First-principles data

## amorphous 1:3:6 indium-gallium-zinc oxide, O atom (bonded to 2 Ga and 1 Zn; 3.02 Å from the defect) at an O vacancy (charge 0; the missing O was bonded to 2 Ga and 2 Zn; nearest metals Ga at 1.5 Å, Zn at 1.6 Å, Zn at 2.3 Å, Ga at 2.7 Å and Ga at 3.5 Å)
LAK on r2SCAN geometries results
remark: such values missed their lab check; a learned potential made the glass
¹⁷O C_Q: 5.17 MHz

## amorphous In-Zn mixed oxide with a molar In-to-Zn ratio of 5:1, O atom (bonded to 2 In and 2 Zn at 2.00 to 2.26 Å), defect-free, quenched sample 4
LAK on r2SCAN geometries results
remark: such values missed their lab check; a learned potential made the glass
¹⁷O C_Q: -1.72 MHz

## amorphous Ga-Zn mixed oxide with a molar Ga-to-Zn ratio of 1:2, O atom (bonded to 1 Ga and 3 Zn; 2.96 Å from the defect) at an O vacancy (charge +2; the missing O was bonded to 1 Ga and 2 Zn; nearest metals Zn at 2.3 Å, Zn at 2.6 Å, Ga at 2.9 Å, Zn at 3.1 Å and Zn at 3.1 Å)
LAK on r2SCAN geometries results
remark: such values missed their lab check; a learned potential made the glass
¹⁷O C_Q: -1.63 MHz

## amorphous Ga-Zn mixed oxide with a molar Ga-to-Zn ratio of 1:5, O atom (bonded to 2 Ga and 2 Zn; to 2 Ga and 1 Zn without the defect; 3.09 Å from the defect) at interstitial H (charge -1; as a hydroxyl; nearest metals Ga at 2.3 Å, Zn at 2.6 Å, Zn at 2.7 Å, Ga at 2.7 Å and Ga at 3.4 Å)
DFT (r2SCAN) results
remark: such values missed their lab check; a learned potential made the glass; metals trap two of the electrons, and in HSE06 such forms are almost never as stable as charge +1; the sign means little, as η is near 1
¹⁷O C_Q: 4.16 MHz
electric field gradient asymmetry parameter: 0.92

## amorphous 4:1:1 indium-gallium-zinc oxide, O atom (of a hydroxyl; neighbours Zn at 2.06 Å (which has 4 O), Zn at 2.15 Å (4 O), In at 2.25 Å (6 O); H at 0.973 Å; 0.97 Å from the defect) at interstitial H (charge +1; as a hydroxyl; nearest metals Zn at 2.4 Å, Zn at 2.5 Å, In at 2.6 Å, Ga at 2.6 Å and Ga at 2.8 Å)
HSE06 on r2SCAN geometries results
remark: such values missed their lab check; a learned potential made the glass
¹⁷O C_Q: -5.62 MHz
electric field gradient asymmetry parameter: 0.08

## amorphous 1:2:1 indium-gallium-zinc oxide, O atom (bonded to 1 In, 1 Ga and 1 Zn; 2.38 Å from the defect) at an O vacancy holding two H (charge +2; as one H on metal and a hydroxyl; the missing O was bonded to 2 In, 1 Ga and 1 Zn; nearest metals Zn at 2.0 Å, In at 2.2 Å, In at 2.3 Å, Ga at 2.5 Å and In at 3.4 Å)
HSE06 on r2SCAN geometries results
remark: such values missed their lab check; a learned potential made the glass; the sign means little, as η is near 1
¹⁷O C_Q: -4.15 MHz

## amorphous Ga-Zn mixed oxide with a molar Ga-to-Zn ratio of 5:1, O atom (bonded to 3 Ga at 1.83 to 1.89 Å) (the higher in coupling of 2 such), defect-free, quenched sample 6
LAK on r2SCAN geometries results
remark: such values missed their lab check; a learned potential made the glass
¹⁷O C_Q: 5.75 MHz

## amorphous Ga-Zn mixed oxide with a molar Ga-to-Zn ratio of 1:1, O atom (bonded to 1 Ga and 2 Zn; 3.81 Å from the defect) at an O vacancy holding one H (charge +1; as H on metal; the missing O was bonded to 2 Ga and 1 Zn; nearest metals Ga at 1.5 Å, Ga at 2.1 Å, Zn at 2.3 Å, Ga at 3.3 Å and Ga at 3.4 Å)
HSE06 on r2SCAN geometries results
remark: such values missed their lab check; a learned potential made the glass
¹⁷O C_Q: 5.00 MHz